First-principles data

Within r2SCAN, ScAuSi [F-43m] is found to have a shear modulus μ of 52 GPa and a modulus of elasticity of 135 GPa.
Within r2SCAN, ZnAl4ON4 [P63mc] is found to have a ΔHf of -1.65 eV per atom.